Calculated properties

Task: estimate the r²SCAN result for La₂Ru₅B₄ (Fmmm, No. 69).
Answer: bulk modulus B 179 GPa

Q: What does r2SCAN+rVV10 give for ErPdSb (F-43m)?
A: The bulk modulus B is 104 GPa.

Task: estimate the r²SCAN result for Li₃TlCl₆ (R3, No. 146).
Answer: bulk modulus B 28 GPa

Q: What does r²SCAN give for cubic Rb₂Se?
A: The bulk modulus B is 15 GPa.

Task: estimate the r2SCAN+rVV10 result for K₄ZrTe₄ (P4₂/nmc, No. 137).
Answer: bulk modulus B 16 GPa

Task: estimate the r²SCAN result for chalcopyrite NaPN₂ (I4̄2d, No. 122).
Answer: bulk modulus B 143 GPa

Q: What does r2SCAN+rVV10 give for NaAgCdS₂ (P3m1, No. 156)?
A: The bulk modulus B is 41 GPa.

Task: estimate the r²SCAN result for LiCaP (Pnma, No. 62).
Answer: bulk modulus B 51 GPa

Q: What does r²SCAN give for orthorhombic perovskite ScAlO₃?
A: The bulk modulus B is 229 GPa.
In experiments on ScAlO3 (Pnma), the bulk modulus is 218 GPa (orthorhombic perovskite, 298 K).

Task: estimate the r²SCAN result for Eu2Pd3AuGa4 (P4mm).
Answer: bulk modulus B 91 GPa

Task: estimate the r²SCAN result for Bi6TeO12 (R-3).
Answer: bulk modulus B 70 GPa

Q: What does r²SCAN give for Er2Tc3Os (P63/mmc)?
A: The bulk modulus B is 196 GPa.

Task: estimate the r²SCAN result for Ta₃B₂ (P4/mbm, No. 127).
Answer: bulk modulus B 273 GPa

Task: estimate the r²SCAN result for CaFe₅As₃ (P2₁/m, No. 11).
Answer: bulk modulus B 104 GPa

Q: What does r²SCAN give for K2BaTa2O7 (I4/mmm)?
A: The bulk modulus B is 110 GPa.

Task: estimate the r²SCAN result for V₈Cr (I4/mmm, No. 139).
Answer: bulk modulus B 158 GPa

Task: estimate the r2SCAN+U result for Ca2VO3 (P-3m1).
Answer: bulk modulus B 137 GPa

Task: estimate the r²SCAN result for Li₂CeAs₂ (P3̄m1, No. 164).
Answer: bulk modulus B 52 GPa

Task: estimate the r²SCAN result for 5H-BaVO₃.
Answer: bulk modulus B 121 GPa

Task: estimate the r²SCAN result for MgPd₄Au₄ (I4/mmm, No. 139).
Answer: bulk modulus B 156 GPa

Q: What does r²SCAN give for Cs₂SiF₆ (Fm3̄m, No. 225)?
A: The bulk modulus B is 20 GPa.

Task: estimate the r2SCAN+rVV10 result for Ge₅Te₆ (R3̄m, No. 166).
Answer: bulk modulus B 40 GPa

Q: What does r²SCAN give for Cs₂LiGaF₆ (P3̄m1, No. 164)?
A: The bulk modulus B is 29 GPa.

Q: What does r²SCAN give for Y₂PtSi₂ (C2/m, No. 12)?
A: The bulk modulus B is 111 GPa.